| Formula | System | Theory | Remark | Electron energy at the peak of the ionisation cross section [eV] |
|---|---|---|---|---|
| gaseous ZnMe(NiPr2) | name: (diisopropylamido)(methyl)zinc | binary-encounter-Bethe (BEB) theory on G0W0 levels//ωB97X-D3(BJ) | not checked against measurements | 77 |
| gaseous GaH2(NMe2) | name: (dimethylamido)dihydridogallium | binary-encounter-Bethe (BEB) theory on G0W0 levels//ωB97X-D3(BJ) | not checked against measurements | 74 |
| gaseous CH2tBu | name: neopentyl radical | binary-encounter-Bethe (BEB) theory on G0W0 levels//ωB97X-D3(BJ) | not checked against measurements | 72 |
| gaseous AsMe2(SMe) | name: (methanethiolato)dimethylarsine | binary-encounter-Bethe (BEB) theory on G0W0 levels//ωB97X-D3(BJ) | not checked against measurements | 64 |
| gaseous PbH4 | name: lead tetrahydride | binary-encounter-Bethe (BEB) theory on G0W0 levels//ωB97X-D3(BJ) | not checked against measurements; too low, as an outer core shell is left out | 54 |
| gaseous Sn(hmds) | name: (bis(trimethylsilyl)amido)tin | binary-encounter-Bethe (BEB) theory on G0W0 levels//ωB97X-D3(BJ) | not checked against measurements | 64 |
| gaseous GeMe3(NEt2) | name: (diethylamino)trimethylgermane | binary-encounter-Bethe (BEB) theory on G0W0 levels//ωB97X-D3(BJ) | not checked against measurements | 70 |
| gaseous SiHBr2I | name: dibromoiodosilane | binary-encounter-Bethe (BEB) theory on G0W0 levels//ωB97X-D3(BJ) | not checked against measurements | 58 |
| gaseous Sn(NMe2)3 | name: tris(dimethylamido)tin | binary-encounter-Bethe (BEB) theory on G0W0 levels//ωB97X-D3(BJ) | not checked against measurements | 70 |
| gaseous SnFCl3 | name: trichlorofluorotin | binary-encounter-Bethe (BEB) theory on G0W0 levels//ωB97X-D3(BJ) | not checked against measurements | 75 |
| gaseous TeH(SiMe3) | name: hydrido(trimethylsilyl)tellurium | binary-encounter-Bethe (BEB) theory on G0W0 levels//ωB97X-D3(BJ) | not checked against measurements | 61 |